First-principles data

In3As2Sb (Imm2)
functional: DFT-PBEsol
E_form: -0.1 eV per atom

Be2TeS (P2/m)
functional: r2SCAN+D3(BJ)
harmonic mean of the directional hole effective masses: 0.391 m_0
highest Γ-point phonon frequency of the simulation cell: 610.7 1/cm
mixing enthalpy with respect to R-3m BeTe and R-3m BeS: 40.72 meV/atom

Zn5S2SeTe2 (I-4m2)
functional: PET-OMat-S+D3(BJ) (machine-learned potential)
bulk modulus K: 60 GPa

Al2Se2Te (I4_1md), at 8 GPa
functional: DD-r2SCANH
theoretical band-gap energy: 3.1 eV